DFT results

Hf4InSnB2 in P-6m2 / r2SCAN / interband ε_2 averaged over 800–2500 nm: 29
La2MgPd4As3 in P-4m2, No. 115 / r2SCAN / interband ε_2 averaged over 800–2500 nm: 27
Ta3Au2 in I4/mmm / r2SCAN / interband ε_2 averaged over 800–2500 nm: 27
InGeTe3 in P21/m, No. 11 / r2SCAN+rVV10 / interband ε_2 averaged over 800–2500 nm: 15